[r2SCAN+rVV10] cubic AcAs (Fm-3m): mass per unit volume = 7.59 g/cm³, formation energy ΔE_cp relative to the most competing phases = -429 meV atom⁻¹, E_coh = 5.23 eV atom⁻¹